Calculated properties

Task: estimate the r2SCAN+rVV10 result for SiC:H glass (38 at.% Si, 53 at.% C and 9 at.% H, 2.538 g/cc) (remark: a learned potential made the glass; this method failed its lab check; its conductivities tend to be low).
Answer: Allen-Feldman thermal conductivity at 100 K 0.488 W/m·K, Allen-Feldman thermal conductivity at 150 K 0.765 W/m·K, Allen-Feldman thermal conductivity at 200 K 0.961 W/m·K, Allen-Feldman thermal conductivity at 250 K 1.10 W/m·K, Allen-Feldman thermal conductivity at 400 K 1.30 W/m·K and Allen-Feldman thermal conductivity at 500 K 1.37 W/m·K

Task: estimate the r2SCAN+rVV10 result for Al$_{21.8}$Ti$_{10.7}$Hf$_{4.4}$O$_{63}$ glass (remark: a learned potential made the glass; this method failed its lab check; its conductivities tend to be low).
Answer: Allen-Feldman thermal conductivity at 100 K 0.481 W/m·K, Allen-Feldman thermal conductivity at 150 K 0.745 W/m·K, Allen-Feldman thermal conductivity at 200 K 0.950 W/m·K, Allen-Feldman thermal conductivity at 250 K 1.10 W/m·K, Allen-Feldman thermal conductivity at 400 K 1.36 W/m·K and Allen-Feldman thermal conductivity at 500 K 1.44 W/m·K

Task: estimate the r2SCAN+rVV10 result for amorphous lanthanum aluminum oxynitride (La0.61Al0.39O1.186N0.209) (remark: a learned potential made the glass; this method failed its lab check; its conductivities tend to be low).
Answer: Allen-Feldman thermal conductivity at 100 K 0.391 W/m·K, Allen-Feldman thermal conductivity at 150 K 0.535 W/m·K, Allen-Feldman thermal conductivity at 200 K 0.635 W/m·K, Allen-Feldman thermal conductivity at 250 K 0.703 W/m·K, Allen-Feldman thermal conductivity at 400 K 0.807 W/m·K and Allen-Feldman thermal conductivity at 500 K 0.839 W/m·K

Task: estimate the r2SCAN+rVV10 result for Al$_{15.4}$Si$_{15.4}$Ca$_{7.7}$O$_{61.5}$ glass (remark: a learned potential made the glass; this method failed its lab check; its conductivities tend to be low).
Answer: Allen-Feldman thermal conductivity at 100 K 0.465 W/m·K, Allen-Feldman thermal conductivity at 150 K 0.658 W/m·K, Allen-Feldman thermal conductivity at 200 K 0.793 W/m·K, Allen-Feldman thermal conductivity at 250 K 0.889 W/m·K, Allen-Feldman thermal conductivity at 400 K 1.05 W/m·K and Allen-Feldman thermal conductivity at 500 K 1.11 W/m·K

Task: estimate the r2SCAN+rVV10 result for AsTeSe glass (atomic ratio As:Te:Se = 49:40:11) (remark: a learned potential made the glass; this method failed its lab check; its conductivities tend to be low).
Answer: Allen-Feldman thermal conductivity at 100 K 0.127 W/m·K, Allen-Feldman thermal conductivity at 150 K 0.132 W/m·K, Allen-Feldman thermal conductivity at 200 K 0.134 W/m·K, Allen-Feldman thermal conductivity at 250 K 0.135 W/m·K, Allen-Feldman thermal conductivity at 400 K 0.137 W/m·K and Allen-Feldman thermal conductivity at 500 K 0.137 W/m·K

Q: What does r2SCAN+rVV10 give for SbSeS glass (atomic ratio Sb:Se:S = 26:52:22) (remark: a learned potential made the glass; this method failed its lab check; its conductivities tend to be low)?
A: The Allen-Feldman thermal conductivity at 600 K is 0.146 W/m·K.

Task: estimate the r2SCAN+rVV10 result for Hf$_{30.4}$Mg$_{7.8}$Al$_{2.9}$O$_{30.6}$N$_{28.3}$ glass (remark: a learned potential made the glass; this method failed its lab check; its conductivities tend to be low).
Answer: Allen-Feldman thermal conductivity at 600 K 0.915 W/m·K

Task: estimate the r2SCAN+rVV10 result for Zr$_{20.2}$La$_{17.2}$O$_{55.8}$N$_{6.9}$ glass (remark: a learned potential made the glass; this method failed its lab check; its conductivities tend to be low).
Answer: Allen-Feldman thermal conductivity at 600 K 0.922 W/m·K

Task: estimate the r2SCAN+rVV10 result for amorphous Hf88La12 oxide (remark: a learned potential made the glass; this method failed its lab check; its conductivities tend to be low).
Answer: Allen-Feldman thermal conductivity at 600 K 0.954 W/m·K

Q: What does r2SCAN+rVV10 give for amorphous Hf62Y38 oxynitride with 41% N (remark: a learned potential made the glass; this method failed its lab check; its conductivities tend to be low)?
A: The Allen-Feldman thermal conductivity at 100 K is 0.399 W/m·K, the Allen-Feldman thermal conductivity at 150 K is 0.534 W/m·K, the Allen-Feldman thermal conductivity at 200 K is 0.633 W/m·K, the Allen-Feldman thermal conductivity at 250 K is 0.704 W/m·K, the Allen-Feldman thermal conductivity at 400 K is 0.818 W/m·K and the Allen-Feldman thermal conductivity at 500 K is 0.853 W/m·K.

Task: estimate the r2SCAN+rVV10 result for Hf$_{19.5}$La$_{16.6}$O$_{63.9}$ glass (remark: a learned potential made the glass; this method failed its lab check; its conductivities tend to be low).
Answer: Allen-Feldman thermal conductivity at 100 K 0.408 W/m·K, Allen-Feldman thermal conductivity at 150 K 0.543 W/m·K, Allen-Feldman thermal conductivity at 200 K 0.640 W/m·K, Allen-Feldman thermal conductivity at 250 K 0.706 W/m·K, Allen-Feldman thermal conductivity at 400 K 0.807 W/m·K and Allen-Feldman thermal conductivity at 500 K 0.837 W/m·K

Task: estimate the r2SCAN+rVV10 result for amorphous P9Se51Te40 (remark: a learned potential made the glass; this method failed its lab check; its conductivities tend to be low).
Answer: Allen-Feldman thermal conductivity at 100 K 0.130 W/m·K, Allen-Feldman thermal conductivity at 150 K 0.135 W/m·K, Allen-Feldman thermal conductivity at 200 K 0.137 W/m·K, Allen-Feldman thermal conductivity at 250 K 0.138 W/m·K, Allen-Feldman thermal conductivity at 400 K 0.139 W/m·K and Allen-Feldman thermal conductivity at 500 K 0.139 W/m·K

Q: What does r2SCAN+rVV10 give for amorphous Si61Al15Mg13Zr11 oxynitride with 45% N (remark: a learned potential made the glass; this method failed its lab check; its conductivities tend to be low)?
A: The Allen-Feldman thermal conductivity at 600 K is 1.33 W/m·K.

Q: What does r2SCAN+rVV10 give for GeTeSe glass (atomic ratio Ge:Te:Se = 34:23:43) (remark: a learned potential made the glass; this method failed its lab check; its conductivities tend to be low)?
A: The Allen-Feldman thermal conductivity at 600 K is 0.141 W/m·K.

Q: What does r2SCAN+rVV10 give for Nb$_{12.3}$La$_{12}$Hf$_{9}$O$_{66.7}$ glass (remark: a learned potential made the glass; this method failed its lab check; its conductivities tend to be low)?
A: The Allen-Feldman thermal conductivity at 600 K is 0.868 W/m·K.

Task: estimate the r2SCAN+rVV10 result for GeTeSe glass (atomic ratio Ge:Te:Se = 17:9:74) (remark: a learned potential made the glass; this method failed its lab check; its conductivities tend to be low).
Answer: Allen-Feldman thermal conductivity at 100 K 0.118 W/m·K, Allen-Feldman thermal conductivity at 150 K 0.124 W/m·K, Allen-Feldman thermal conductivity at 200 K 0.126 W/m·K, Allen-Feldman thermal conductivity at 250 K 0.128 W/m·K, Allen-Feldman thermal conductivity at 400 K 0.129 W/m·K and Allen-Feldman thermal conductivity at 500 K 0.129 W/m·K

Task: estimate the r2SCAN+rVV10 result for Ta$_{25.3}$Ti$_{3.8}$O$_{70.9}$ glass (remark: a learned potential made the glass; this method failed its lab check; its conductivities tend to be low).
Answer: Allen-Feldman thermal conductivity at 100 K 0.366 W/m·K, Allen-Feldman thermal conductivity at 150 K 0.498 W/m·K, Allen-Feldman thermal conductivity at 200 K 0.592 W/m·K, Allen-Feldman thermal conductivity at 250 K 0.662 W/m·K, Allen-Feldman thermal conductivity at 400 K 0.782 W/m·K and Allen-Feldman thermal conductivity at 500 K 0.822 W/m·K

Task: estimate the r2SCAN+rVV10 result for Al$_{29}$Zr$_{6.9}$Si$_{2.3}$O$_{61.8}$ glass (remark: a learned potential made the glass; this method failed its lab check; its conductivities tend to be low).
Answer: Allen-Feldman thermal conductivity at 100 K 0.501 W/m·K, Allen-Feldman thermal conductivity at 150 K 0.776 W/m·K, Allen-Feldman thermal conductivity at 200 K 0.987 W/m·K, Allen-Feldman thermal conductivity at 250 K 1.14 W/m·K, Allen-Feldman thermal conductivity at 400 K 1.41 W/m·K and Allen-Feldman thermal conductivity at 500 K 1.49 W/m·K

Q: What does r2SCAN+rVV10 give for In$_{32.4}$Ga$_{7.6}$O$_{60}$ glass (remark: a learned potential made the glass; this method failed its lab check; its conductivities tend to be low)?
A: The Allen-Feldman thermal conductivity at 600 K is 0.906 W/m·K.

Q: What does r2SCAN+rVV10 give for SiB$_{0.667}$ glass (1.956 g/cc) (remark: a learned potential made the glass; this method failed its lab check; its conductivities tend to be low)?
A: The Allen-Feldman thermal conductivity at 600 K is 0.678 W/m·K.

Q: What does r2SCAN+rVV10 give for Hf$_{27.5}$Lu$_{12.9}$O$_{29.8}$N$_{29.8}$ glass (remark: a learned potential made the glass; this method failed its lab check; its conductivities tend to be low)?
A: The Allen-Feldman thermal conductivity at 100 K is 0.393 W/m·K, the Allen-Feldman thermal conductivity at 150 K is 0.518 W/m·K, the Allen-Feldman thermal conductivity at 200 K is 0.615 W/m·K, the Allen-Feldman thermal conductivity at 250 K is 0.686 W/m·K, the Allen-Feldman thermal conductivity at 400 K is 0.802 W/m·K and the Allen-Feldman thermal conductivity at 500 K is 0.838 W/m·K.

Q: What does r2SCAN+rVV10 give for GeAsTe glass (atomic ratio Ge:As:Te = 15:22:63) (remark: a learned potential made the glass; this method failed its lab check; its conductivities tend to be low)?
A: The Allen-Feldman thermal conductivity at 100 K is 0.122 W/m·K, the Allen-Feldman thermal conductivity at 150 K is 0.126 W/m·K, the Allen-Feldman thermal conductivity at 200 K is 0.128 W/m·K, the Allen-Feldman thermal conductivity at 250 K is 0.128 W/m·K, the Allen-Feldman thermal conductivity at 400 K is 0.129 W/m·K and the Allen-Feldman thermal conductivity at 500 K is 0.130 W/m·K.

Q: What does r2SCAN+rVV10 give for amorphous Si35Ge34Te31 (remark: a learned potential made the glass; this method failed its lab check; its conductivities tend to be low)?
A: The Allen-Feldman thermal conductivity at 100 K is 0.167 W/m·K, the Allen-Feldman thermal conductivity at 150 K is 0.182 W/m·K, the Allen-Feldman thermal conductivity at 200 K is 0.189 W/m·K, the Allen-Feldman thermal conductivity at 250 K is 0.193 W/m·K, the Allen-Feldman thermal conductivity at 400 K is 0.197 W/m·K and the Allen-Feldman thermal conductivity at 500 K is 0.198 W/m·K.

Q: What does r2SCAN+rVV10 give for Hf$_{30.5}$Ba$_{11.3}$O$_{29.7}$N$_{28.5}$ glass (remark: a learned potential made the glass; this method failed its lab check; its conductivities tend to be low)?
A: The Allen-Feldman thermal conductivity at 600 K is 0.685 W/m·K.